Calculated properties

Within DFT-PBEsol, tetragonal C1 Si2 Sr1 Ta2 [P4/mmm, No. 123] (with the lattice vectors of SrMo2Si2C) is found to have a bulk resistivity at room temperature of 46 micro-ohm cm.
Within DFT-r2SCAN, Fe4Al3 [I4/mmm] is found to have a V/N of 13 Å^3/atom.
hexagonal ordered CaCuAs0.5Sb0.5 [P-6m2, No. 187] (+2.4% biaxial strain parallel to (10-10)) was studied in DFT-HSE06, where its energy relative to the unstrained structure equals 9.065 meV atom⁻¹ and its average of the two in-plane principal stresses (tension taken as positive) equals 2.637 GPa.
Within DFT-r2SCAN, tetragonal Ga1 Ge2 Nb4 Sb4 Si1 [I-42m, No. 121] is found to have a density of 8.073 g/cm^3, an average distance from each atom to its closest neighbor of 2.731 angstrom, a cell length a of 5.229 angstrom, a cell length c of 16.57 angstrom, an avg. distance from Si to its 8 NNs of 2.667 angstrom and an avg. distance from Ga to its 8 NNs of 2.694 angstrom.